Computed values

- V_O–N complex near the a-HfO2/a-InGa3Zn2O8 interface, z = 2.0 Å into amorphous HfO2, with z = 0 at interface 1: TASK (remark: one site in one model; includes a wider rearrangement of the stack; the same calculation in HSE06 missed its lab check) transition level above valence band of amorphous InGa3Zn2O8 (+4/-1) 1.88 eV